bare (-111) surface of monoclinic HfO<sub>2</sub>, O atom (in C11H10Co2O5; bonded to C; one of 3 alike) of the adsorbed product of the step CCTBA → CO* + C11H10Co2O5* (CCTBA dissociates at its Co-C bond), surface coverage 0.76 nm⁻² by HSE06 ΔSCF on r2SCAN+rVV10 geometries (remark: its lab check passed, but had no case like this; the product may have lower forms; less sure, as electrons probably drifted into a level that the hole pulls down) -> O 1s binding energy (referenced to the vacuum level of the adsorbate-free surface, calibrated to one measured line) 538.88 eV, O 1s relative binding energy (substrate line set to zero) 3.39 eV
CH<sub>3</sub>CHNCH<sub>3</sub> on the Co/Si-terminated (110) surface of CoSi<sub>2</sub> by r2SCAN+rVV10//rev-vdW-DF2 (remark: the same calculation in rev-vdW-DF2 missed its lab check on binding energies) -> harmonic free energy of adsorption at 10 Pa and 200 °C -0.48 eV, harmonic free energy of adsorption at 10 Pa and 300 °C -0.21 eV, harmonic free energy of adsorption at 10 Pa and 400 °C 0.07 eV
amorphous oxide of Ga and Zn in the atomic ratio 1:1, Ga atom (with a share of the trapped electrons; neighbours O at 1.85, 1.96 and 2.31 Å; nearest metal Zn at 2.47 Å; 2.63 Å from the defect) at an O vacancy holding one H (charge -1; as H on metal; the missing O was bonded to 2 Ga and 1 Zn; nearest metals Ga at 1.9 Å, Zn at 2.1 Å, Ga at 2.6 Å, Zn at 3.0 Å and Zn at 3.1 Å) by LAK on r2SCAN geometries (remark: such values missed their lab check; a learned potential made the glass; metals trap two of the electrons) -> ⁷¹Ga QCC (C_Q) -40.8 MHz, asymmetry parameter η of the electric field gradient tensor 0.83
amorphous oxide of In and Zn in the atomic ratio 1:2, In atom (bonded to 5 O; 3.07 Å from the defect) at an O vacancy holding one H (charge +1; as H on metal; the missing O was bonded to 1 In and 3 Zn; nearest metals Zn at 1.7 Å, Zn at 2.0 Å, Zn at 2.3 Å, In at 2.8 Å and In at 3.1 Å) by r2SCAN (remark: not checked against measurements; a learned potential made the glass; includes a lasting rearrangement of the glass; without the cell's charged background, about 0.2 eV higher per unit of positive charge; with the core hole its sign may differ) -> ΔE<sub>B</sub>(In 1s, initial state) with respect to the pristine-film In average 0.22 eV, initial-state In 1s core-level binding energy shift relative to the same atom in the defect-free structure 0.06 eV
amorphous In-Ga oxide (In:Ga = 1:5), Ga atom (bonded to 4 O at 1.80 to 1.89 Å), defect-free, quenched sample 8 by LAK on r2SCAN geometries (remark: such values missed their lab check; a learned potential made the glass) -> ⁷¹Ga QCC (C_Q) -19.3 MHz
encounter complex in the gas-phase protolytic reaction of SiCl<sub>3</sub>OH with H<sub>2</sub>O yielding SiCl<sub>2</sub>(OH)<sub>2</sub> and HCl, S = 0 by PW6B95-D3(BJ)//ωB97X-D3(BJ) (remark: not checked against measurements) -> enthalpy change from the free reactants at 298 K -28.5 kJ mol⁻¹
alpha-alumina (R-3c, #167), Ca<sub>Al</sub>-F<sub>O</sub>, charge -1, spin 1/2, about C1 symmetry, nucleus: Al with 5 O at 1.83 to 2.03 Å, with the most spin by DD-PBE0 on HSE06 geometries (remark: this charge is never the stable one) -> aluminum-27 nuclear quadrupole coupling eQV_zz/h -9.27 MHz, spin density integrated over the atom's Voronoi cell 0.327 electrons
HCOO adsorbed on Ru(0001) precovered with 5.9 O per nm², 1.02 nm² cell by rev-vdW-DF2 -> shortest O–Ru bond length between adsorbate and surface 2.10 Å, intra-adsorbate O–C bond length 1.27 Å, intra-adsorbate C–H bond length 1.10 Å
rhodium silicide (Pnma, #62), dissolved Re, element-rich limits at μ<sub>i</sub> = μ<sub>i</sub>(pure element) or where a vacancy formation energy reaches zero, other compounds neglected by PBEsol on r2SCAN geometries (remark: the same calculation in r2SCAN missed its lab check) -> activation energy for Rh-vacancy-mediated diffusion at equilibrium under Rh-rich conditions, referenced to the most stable site 5.65 eV, Q (V_Rh mechanism, equilibrium, Si-rich, from the most stable site) 3.88 eV
hafnium silicate (I4<sub>1</sub>/amd, #141), diffusion of interstitial manganese, path: the lowest for long-range travel along one line, charge +3 by r2SCAN (remark: the supercell may bias an open shell's anisotropy; not checked against measurements) -> lowest principal value of the elastic dipole difference, saddle point minus orientation-averaged ground state (positive = expansive) -2.8 eV, middle principal value of the elastic dipole difference between the transition state and the orientational average of the ground state, positive for expansion 1.3 eV, max. principal value of the migration dipole tensor, transition state minus orientational average of the ground state (> 0 for expansion) 3.5 eV
gallium phosphide, Ag<sub>Ga</sub> by r2SCAN with HSE06 band edges (remark: a further charge may be stable) -> maximum stable charge state, q<sub>max</sub> 0.00 e, lowest stable charge state -2 e
silicon (001)-2x1 passivated with hydrogen except at the sites involved, reaction Ge2H5* + H* → GeH2* + GeH4(g) (elimination from an adsorbed fragment; the group's GeH3 leaves with the other site's H, and its Ge atom bonds to that site) at the two atoms of one dimer (Si-Ge2H5 and Si-H), 2.36 nm² supercell by r2SCAN+rVV10 (remark: its k-points omit Γ, so the gap may be too wide) -> vacuum-aligned highest occupied eigenvalue of the initial slab -5.37 eV, energy of the slab's lowest unoccupied state relative to the vacuum level before reaction -3.40 eV
polar orthorhombic (Pca21) HfO<sub>2</sub> with In on 6.25% of the cation sites and compensating vacancies on 1.56% of the O sites, on a (001) polar-phase template at -2% epitaxial strain, in its own energetically favored orientation, one Hf<sub>30</sub>In<sub>2</sub>O<sub>63</sub> quasirandom configuration by HSE06 on r2SCAN+rVV10 geometries (remark: not checked against measurements) -> calculated band-gap energy (counting any defect levels) 5.1 eV
rutile tin dioxide (P4<sub>2</sub>/mnm, #136), N<sub>O</sub>-N<sub>O</sub>, charge -1, spin 1/2, about Cs symmetry, nucleus: Sn with 1 N at 2.01 Å and 5 O at 2.09 to 2.10 Å, 3.57 Å from the atom with the most spin by PBEsol on HSE06 geometries (remark: the isotropic part lacks core polarization) -> isotropic ¹¹⁹Sn hyperfine coupling constant A<sub>iso</sub> 89.8 MHz, anisotropic ¹¹⁹Sn hyperfine coupling constant b (A∥ = a + 2b) 1.69 MHz
Ag(111) (clean surface), ordered monolayer of the phosphonic acid C12H24F3O3P (R-PO(OH)2 → RPO3H* + ½ H2, R = 12,12,12-trifluorododecyl) by r2SCAN+rVV10 on rev-vdW-DF2 geometries (remark: this kind of calculation missed its lab check) -> most stable coverage by energy per molecule (among 3.47, 3.97 and 4.63) 3.97 molecules/nm²
the reactant complex of the gas-phase oxidative addition MoHCp(CO)2 + H2O → MoH2Cp(OH)(CO)2, singlet by r2SCAN-D4//ωB97X-D3(BJ) (remark: not checked against measurements) -> enthalpy change from the free reactants at 298 K -86.2 kJ mol⁻¹
bilayer of GaSe-type GaInS2 (S-In-Ga-S from the bottom) on GaSe in AbbA BccB stacking, site letters run upward, cations lowercase and anions uppercase, layers constrained to equal in-plane lattice constants by HSE06-D3(BJ) on r2SCAN+rVV10 geometries (remark: not checked against measurements) -> change in electrostatic potential from the bottom vacuum to the top vacuum 363.8 mV
adsorbate-free Mo (110) facet, surface Mo atom (bonded to 10 Mo, and to W of the adsorbate; level with the adsorbate-free surface's top heavy atom) beside intact adsorbed W(NtBu)2(NMe2)2, surface coverage 0.65 nm⁻² by r2SCAN+rVV10 (remark: partly dissociated, with a bond stretched by over 18%; at best metastable, as a reacted form is lower) -> shortest Mo–Mo bond length 2.63 Å, length of the longest molybdenum–molybdenum bond 3.24 Å, substrate–adsorbate bond distance d(Mo–W) 2.67 Å
amorphous oxide of Ga and Zn in the atomic ratio 5:1, O atom (bonded to 3 Ga; 3.72 Å from the defect) at an O vacancy holding one H (charge +1; as H on metal; the missing O was bonded to 3 Ga and 1 Zn; nearest metals Ga at 1.7 Å, Ga at 2.1 Å, Ga at 2.3 Å, Zn at 2.8 Å and Ga at 3.5 Å) by HSE06 on r2SCAN geometries (remark: such values missed their lab check; a learned potential made the glass; the sign means little, as η is near 1) -> ¹⁷O quadrupolar coupling constant C_Q 4.69 MHz
hydroxylated In<sub>2</sub>O<sub>3</sub> (bixbyite) (111), 3.4 bridging OH/nm^2, reaction O-H* + Ga(NMe2)3 → O-Ga(NMe2)2* + HNMe2 (first ligand exchange), 1.78 nm² surface cell by HSE06-D3(BJ)//r2SCAN+rVV10 (remark: not checked against measurements; includes a rearrangement after desorption; the path is probably at a poor site) -> ΔE<sub>des</sub> of the gaseous product -0.18 eV
aluminum nitride, Sc<sub>Al</sub>-Ti<sub>Al</sub>, charge -1, spin 1, about Cs symmetry, nucleus: Ti with 4 N at 2.03 to 2.22 Å, part of the defect and with the most spin by DD-PBE0 on HSE06 geometries (remark: transition-metal guests' couplings missed their lab check; the orbital term is left out, and may be large) -> dipolar hyperfine constant T for ⁴⁷Ti (A∥ = a<sub>iso</sub> + 2T) -4.84 MHz
Pd_1 on clean TaC(100) by rev-vdW-DF2 (remark: the same calculation in r2SCAN+rVV10 missed its lab check on metal adatoms) -> adsorption energy referenced to the isolated gas-phase atom (negative if bound) -3.450 eV
short-circuited TiN(111)/ZrO<sub>2</sub>(001)/TiN(111) capacitor with a polar Pca2_1 film and Ti-terminated electrodes, 8 cation planes thick, rock-salt TiN strained to fit the film, abrupt single-domain model, polarization counted from cubic fluorite, with 1/2 O added for each outermost cation at its top interface, polarized away from the top interface, planes counted from the interface that the polarization points away from by r2SCAN+rVV10 (remark: not checked against measurements) -> out-of-plane polar off-centering of cations relative to anions in cation plane 1 0.31 Å, out-of-plane polar off-centering of cations relative to anions in cation plane 2 0.26 Å, out-of-plane polar off-centering of cations relative to anions in cation plane 3 0.27 Å, out-of-plane polar off-centering of cations relative to anions in cation plane 4 0.27 Å, out-of-plane polar off-centering of cations relative to anions in cation plane 5 0.27 Å, out-of-plane polar off-centering of cations relative to anions in cation plane 6 0.26 Å
quartz (silica) (P3<sub>2</sub>21, #154), Al<sub>Si</sub>-Vac<sub>O</sub>, spin-polarized, total moment 0 μB at charge state +1 and 1 μB at charge state 0, not the lowest-energy structure but a metastable one at charge state +1 by HSE06 (remark: it has rearranged away from the named sites; one charge is never the lowest (negative U); such energies were too low in their lab check) -> vertical emission energy for radiative capture of an electron by the defect in charge state +1 1.22 eV, vertical photoionisation energy for electron release from charge state 0 7.07 eV, vertical optical emission energy, defect to valence band, charge 0 before capture 0.75 eV, vertical photoionization energy for hole emission from charge state +1 6.61 eV